DFT results

* CuSnO2, 2D form, -1% uniaxial strain along the shortest lattice vector: PBE+D3(BJ) (remark: doubtful) WF 4.9 eV